{"formula": "Ga4N3Sb", "sg": "#6", "xc": "DFT (PBEsol)", "computed energy gap [eV]": 0.00}
{"formula": "Ti4CdC2P", "sg": "#187", "xc": "PET-OMat-S (machine-learned potential)", "ΔHf [eV per atom]": -0.81}